perovskite GdScO3, (001) film at -2% biaxial strain, space group P21/m, pseudocubic axes a ≤ b; PBEsol on r²SCAN+rVV10 geometries (remark: not checked against measurements); avg. Gd Born effective charge (BEC, aa component): 4.03 e; average Z*bb(Gd): 3.54 e; average dynamical effective charge of gadolinium in the c direction: 4.06 e; avg. Sc Born effective charge (BEC, aa component): 4.17 e; average Z*bb(Sc): 3.95 e; average dynamical effective charge of scandium in the c direction: 4.00 e